First-principles data

[DFT-HSE06] Pd₈Al, (001) surface slab, approx. thickness 8 Å, Ga instead of the outermost Al: computed band gap = 0.00 eV